Simulation summary

near-interfacial H_i defect in the SiO₂-on-4H-SiC(11-20) structure, depth of 2.2 Å in amorphous SiO₂ from interface 1, 1 O neighbor(s) in charge state +1, 1 O neighbor(s) in charge state -1 by TASK (remark: one site in one model; one charge is only metastable; includes a wider rearrangement of the stack; the defect moves or rebonds away from this site; the H stays a proton, with its electrons on the stack's own atoms; its depth differs with its charge; the same calculation in HSE06 missed its lab check) -> ε(+1/0) − E_VBM, 4H-SiC 3.85 eV